monoclinic HfO₂ in P2₁/c, Mo interstitial (Moᵢ), M_tot = 2 μ_B at q = +2, M_tot = 1 μ_B at q = +1, metastable state at q = +1
functional: HSE06
remark: the host also self-traps holes; such barriers missed their lab check, and real ones can be far lower
classical activation energy for hole capture at charge +1, from the CC diagram: 2.02 eV
hole capture barrier from Marcus theory (initial charge state +1): 2.01 eV

α-quartz O₂Si, F incorporated on the O sublattice (F_O), M_tot = 1 μ_B at q = 0, M_tot = 0 μ_B at q = -1, metastable state at q = 0
functional: HSE06
remark: one charge is never the lowest (negative U); it has rearranged away from the named sites; one vibration describes it poorly; such barriers missed their lab check, and real ones can be far lower
classical barrier to electron trapping by the defect in charge state 0, from configuration-coordinate curves: 0.01 eV
activation barrier for capture of an electron at charge 0, Marcus model: 0.01 eV
classical activation energy for hole capture at charge -1, from the CC diagram: 1.03 eV
hole capture barrier from Marcus theory (initial charge state -1): 0.27 eV

diamond (C), Ge-vacancy complex (V_C–Ge_C), M_tot = 1 μ_B at q = +1, M_tot = 2 μ_B at q = 0
functional: DD-r²SCAN
remark: from an extrapolated curve; such barriers missed their lab check, and real ones can be far lower
classical activation energy for hole capture at charge 0, from the CC diagram: 0.59 eV

ZB AsGa, Re incorporated on the Ga sublattice (Re_Ga), M_tot = 1 μ_B at q = +1, M_tot = 0 μ_B at q = 0
functional: HISS
remark: from an extrapolated curve; such barriers missed their lab check, and real ones can be far lower
classical activation energy for hole capture at charge 0, from the CC diagram: 0.31 eV

Si-I, complex of a substitutional Pt dopant and a substitutional Ga dopant (Pt_Si–Ga_Si), M_tot = 0 μ_B at q = +1, M_tot = 1 μ_B at q = 0
functional: r2SCAN
remark: from an extrapolated curve; such barriers missed their lab check, and real ones can be far lower
classical barrier to electron trapping by the defect in charge state +1, from configuration-coordinate curves: 1.17 eV

4H-CSi, Ca incorporated on the Si sublattice (Ca_Si), Si(k) site, total magnetization 1 μ_B (q = -1) and 0 μ_B (q = -2)
functional: DD-r²SCAN
remark: such barriers missed their lab check, and real ones can be far lower
classical barrier to electron trapping by the defect in charge state -1, from configuration-coordinate curves: 0.89 eV
activation barrier for capture of an electron at charge -1, Marcus model: 0.92 eV
hole capture barrier from Marcus theory (initial charge state -2): 0.90 eV

wurtzite GaN in P6₃mc, Sb incorporated on the N sublattice (Sb_N), M_tot = 1 μ_B at q = +1, M_tot = 0 μ_B at q = 0
functional: HSE06
remark: from an extrapolated curve; such barriers missed their lab check, and real ones can be far lower
classical activation energy for hole capture at charge 0, from the CC diagram: 0.15 eV

β-N₄Si₃ in P6₃/m, N vacancy (V_N), N site type: 3 × Si at mean 1.74 Å, spin polarization 1 μB at q = 0 and 0 μB at q = -1, metastable minimum used for q = 0
functional: DD-r²SCAN
remark: from an extrapolated curve; such barriers missed their lab check, and real ones can be far lower
classical barrier to electron trapping by the defect in charge state 0, from configuration-coordinate curves: 1.22 eV

baddeleyite (O₂Zr), O vacancy (V_O), O site, CN = 3 (Zr), d_avg = 2.09 Å, M = 0 μB (q = +2), 1 μB (q = +1)
functional: HISS
remark: the host also self-traps holes; such barriers missed their lab check, and real ones can be far lower
classical activation energy for hole capture at charge +1, from the CC diagram: 2.20 eV
hole capture barrier from Marcus theory (initial charge state +1): 1.93 eV

bixbyite In₂O₃ in Ia3̄, In vacancy (V_In), In site type: 6 × O at mean 2.19 Å, spin polarization 0 μB at q = -1 and 1 μB at q = -2, metastable minimum used for q = -1
functional: HISS
remark: one charge is never the lowest (negative U); a lower electronic state was found; one vibration describes it poorly; such barriers missed their lab check, and real ones can be far lower
classical barrier to electron trapping by the defect in charge state -1, from configuration-coordinate curves: 1.12 eV

α-Al₂O₃, Ru interstitial (Ruᵢ), M_tot = 1 μ_B at q = -1, M_tot = 0 μ_B at q = -2
functional: DD-r²SCAN
remark: one charge is never the lowest (negative U); such barriers missed their lab check, and real ones can be far lower
classical barrier to electron trapping by the defect in charge state -1, from configuration-coordinate curves: 0.07 eV
activation barrier for capture of an electron at charge -1, Marcus model: 0.05 eV

zinc-blende Si₀.₅Ge₀.₅ in F4̄3m, complex of the Ge vacancy and B incorporated on the Si sublattice (V_Ge–B_Si), ordered alloy, total magnetic moment 1 μB for q = 0 and 0 μB for q = -1
functional: HISS
remark: the same atoms are lower as another defect; the spin is unsure; such barriers missed their lab check, and real ones can be far lower
classical barrier to electron trapping by the defect in charge state 0, from configuration-coordinate curves: 1.35 eV
activation barrier for capture of an electron at charge 0, Marcus model: 0.03 eV

wurtzite AlN, Si incorporated on the N sublattice (Si_N), M_tot = 2 μ_B at q = +1, M_tot = 1 μ_B at q = 0
functional: HSE06
remark: the carrier changes its orbital on the way; from an extrapolated curve; such barriers missed their lab check, and real ones can be far lower
classical barrier to electron trapping by the defect in charge state +1, from configuration-coordinate curves: 2.17 eV
classical activation energy for hole capture at charge 0, from the CC diagram: 1.07 eV

rutile O₂Ti in P4₂/mnm, Ag incorporated on the Ti sublattice (Ag_Ti), M_tot = 0 μ_B at q = +1, M_tot = 1 μ_B at q = 0
functional: DD-r²SCAN
remark: the same atoms are lower as another defect; depends on the cell's size; from an extrapolated curve; such barriers missed their lab check, and real ones can be far lower
classical barrier to electron trapping by the defect in charge state +1, from configuration-coordinate curves: 0.98 eV

GaInO₄Zn in P2/m, W incorporated on the In sublattice (W_In), cation-ordered model, 6-fold O-coordinated In site, mean neighbour distance 2.19 Å, spin moment 1 μB at charge +2 and 2 μB at charge +1
functional: HISS
remark: such barriers missed their lab check, and real ones can be far lower
classical barrier to electron trapping by the defect in charge state +2, from configuration-coordinate curves: 0.00 eV
activation barrier for capture of an electron at charge +2, Marcus model: 0.00 eV
hole capture barrier from Marcus theory (initial charge state +1): 0.88 eV

hafnon (HfO₄Si), Hf vacancy (V_Hf), M_tot = 1 μ_B at q = +1, M_tot = 0 μ_B at q = 0
functional: HISS
remark: such barriers missed their lab check, and real ones can be far lower
classical activation energy for hole capture at charge 0, from the CC diagram: 0.00 eV
hole capture barrier from Marcus theory (initial charge state 0): 0.00 eV

wurtzite OZn in P6₃mc, Mn incorporated on the Zn sublattice (Mn_Zn), M_tot = 3 μ_B at q = +2, M_tot = 4 μ_B at q = +1
functional: DD-r²SCAN
remark: the carrier changes its orbital on the way; such barriers missed their lab check, and real ones can be far lower
classical activation energy for hole capture at charge +1, from the CC diagram: 0.11 eV

diamond-cubic Ge in Fd-3m, Au on Ge's site, net spin 0 μB at charge -1 and 1 μB at charge -2
functional: DD-r²SCAN
remark: the spin is unsure; such barriers missed their lab check, and real ones can be far lower
classical barrier to electron trapping by the defect in charge state -1, from configuration-coordinate curves: 0.00 eV
activation barrier for capture of an electron at charge -1, Marcus model: 0.00 eV
hole capture barrier from Marcus theory (initial charge state -2): 0.94 eV

β-Ga2O3 in C2/m, As on O's site, on the O site with 3 Ga neighbours at a mean 1.91 Å, net spin 0 μB at charge +1 and 1 μB at charge 0, in a metastable form at charge +1
functional: r2SCAN
remark: a lower electronic state was found; one charge is never the lowest (negative U); one vibration describes it poorly; from an extrapolated curve; such barriers missed their lab check, and real ones can be far lower
classical barrier to electron trapping by the defect in charge state +1, from configuration-coordinate curves: 0.16 eV
activation barrier for capture of an electron at charge +1, Marcus model: 0.05 eV

ordered Hf₀.₅Zr₀.₅O₂ in Pc, Pt incorporated on the Hf sublattice (Pt_Hf), M_tot = 0 μ_B at q = -2, M_tot = 1 μ_B at q = -3, metastable state at q = -2
functional: DD-r²SCAN
remark: it has rearranged away from the named sites; one charge is never the lowest (negative U); from an extrapolated curve; such barriers missed their lab check, and real ones can be far lower
classical barrier to electron trapping by the defect in charge state -2, from configuration-coordinate curves: 0.00 eV

hexagonal La₂O₃, H interstitial (Hᵢ), M_tot = 1 μ_B at q = 0, M_tot = 0 μ_B at q = -1, metastable state at q = 0
functional: HSE06
remark: one charge is never the lowest (negative U); such barriers missed their lab check, and real ones can be far lower
classical barrier to electron trapping by the defect in charge state 0, from configuration-coordinate curves: 0.94 eV
activation barrier for capture of an electron at charge 0, Marcus model: 1.11 eV